{"formula": "4H-SiC", "case": "pair made of boron substituting for carbon and magnesium substituting for silicon, 4H polytype, charge -2, spin 1/2, on the quasi-cubic site of C and the quasi-cubic site of Si, about C3v symmetry, nucleus: Si with 1 B at 1.89 Å and 3 C at 1.89 to 1.92 Å, 1.89 Å from the atom with the most spin, mean of 3 alike", "xc": "HSE06", "net spin on the atom (in its Voronoi cell) [electrons]": 0.019, "net s spin on the atom (in its PAW sphere) [electrons]": -0.003, "net p spin on the atom (in its PAW sphere) [electrons]": -0.006, "net d spin on the atom (in its PAW sphere) [electrons]": 0.012}
{"formula": "0.5 ML O(3-fold hollow)/Mo(110)-(2×1)", "case": "O atom (bonded to Mo, and to 3 Mo of the surface) of intact adsorbed MoOCl4, 0.89 nm⁻² coverage", "xc": "PBEsol ΔSCF on r2SCAN+rVV10 geometries", "remark": "not checked against measurements; partly dissociated, with a bond stretched by over 18%; at best metastable, as a reacted form is lower", "core-level O 1s binding-energy shift (relative to O bonded to Mo in gaseous MoOCl4, after adding the adsorbate-free surface's work function) [eV]": -2.96}
{"formula": "third transition state in the aqueous cleavage of the Si-Si bond of SiHF-Si on an edge of a ten-atom cage cut from silicon and capped with H, as on a (100) face (a cluster model of silicon) by water (helped by NH3)", "case": "3 further explicit waters, etchant at 1 mol/L, associative path; at this point: H transfer", "xc": "B3LYP-D4/C-PCM", "Si-Si distance (bond to the leaving group) [Å]": 4.154, "magnitude of the imaginary frequency [cm-1]": 952}
{"formula": "a-ZrO2 on a-Al2O3", "case": "Al atom (bonded to 3 O at 1.81 to 1.82 Å and 1 Zr at 2.89 Å; 1.6 Å from the defect's centre; 1.2 Å into the amorphous Al2O3 from the interface) at an O vacancy (charge 0; 0.5 Å into the amorphous Al2O3 from the interface) in a stack", "xc": "r2SCAN ΔSCF on HSE06 geometries", "remark": "atoms' shifts narrowly missed their lab check; one small model of the interface; the frozen core made Al's shifts 12% off in test molecules", "core-level Al 2p binding-energy shift (relative to the mean line inside the amorphous Al2O3 without the defect) [eV]": -1.56}
{"formula": "transition state for anionic OH⁻ cleavage of the Ti-O bond in the TiO2 model cluster Ti(OH)3-OTi(OH)3, in aqueous solution", "case": "6 further explicit waters, etchant at 1 mol/L, hydrolysis; at this point: Ti-O breaks", "xc": "B3LYP-D4/C-PCM", "Ti-O distance (bond to the leaving group) [Å]": 2.778, "magnitude of the imaginary frequency [cm-1]": 64}
{"formula": "sapphire (Al2O3)", "case": "pair made of hafnium substituting for aluminum and zinc substituting for aluminum, lowest-energy configuration for each charge state", "xc": "HSE06", "remark": "not checked against measurements", "relaxation volume (charge +1, Fermi level at the valence band top) [Å³]": 15.0, "relaxation volume (charge +1, Fermi level at the conduction band bottom) [Å³]": 23.2}
{"formula": "bare Ni(111)", "case": "ordered monolayer of the thiol C12H26S (R-SH → RS* + ½ H2, R = dodecyl), 5.5 molecules per nm², 2 per cell", "xc": "BEEF-vdW on rev-vdW-DF2 geometries", "remark": "not checked against measurements; not fully relaxed", "reaction energy per molecule (from the uncoated surface and the gas, negative if favourable) [eV]": -1.90}
{"formula": "α-cristobalite SiO2(101) with 4.9 single silanols per nm²", "case": "reaction O-W(NtBu)2(NMe2)* + H2S → O-W(NtBu)2(SH)* + HNMe2 (co-reactant's ligand exchange; following O-H* + W(NtBu)2(NMe2)2 → O-W(NtBu)2(NMe2)* + HNMe2; the grafted W is bonded to one O of the surface), 1.63 nm² cell", "xc": "transition-state theory on rev-vdW-DF2//r2SCAN+rVV10", "remark": "r2SCAN+rVV10 missed its lab check on barriers; a lower path may exist", "log10 of the rate constant of crossing the barrier in s⁻¹ (from the adsorbed state, 300 °C)": 4.0, "log10 of the rate constant of crossing the barrier in s⁻¹ (from the adsorbed state, 400 °C)": 5.3}